Simulation summary

With PBE, we obtain for an O_C center in Ti2CN [R-3m, No. 166] (25% O) a density of states within about 0.4 eV of the Fermi energy of 0.355 states/eV per atom.
With PBE, we obtain for a Ge_Si⁰ center in WGeSi [I4mm, No. 107] (under -1% of biaxial strain in the (001) plane, 27-atom cell) a density of states within about 0.4 eV of the Fermi energy of 0.222 states/eV per atom.
Calculations on γ-FeTiH2 [Cmmm, No. 65] with PBEsol (remark: doubtful) yield a density of states within about 0.4 eV of the Fermi energy of 0.660 states/eV per atom.
Calculations on a Ga_Si center (site 4 of 6) in PdIrSi2 [Pmm2, No. 25] (16.7% Ga) with optB88-vdW yield a density of states within about 0.4 eV of the Fermi energy of 0.316 states/eV per atom.
Calculations on a V_Ti⁰ center in TiHfBN [R3m, No. 160] (28-atom cell) with PBEsol yield a density of states within about 0.4 eV of the Fermi energy of 0.302 states/eV per atom.
With r2SCAN, we obtain for MoCr2W3N6 [R3, No. 146] a density of states within about 0.4 eV of the Fermi energy of 0.596 states/eV per atom.
Calculations on Sn6CuAu5 [C2/m, No. 12] with r2SCAN yield a density of states within about 0.4 eV of the Fermi energy of 0.372 states/eV per atom.
With PBE, we obtain for Bi substituting for Se in PdSe2 [Pa-3] (1 in 16) a density of states within about 0.4 eV of the Fermi energy of 0.567 states/eV per atom.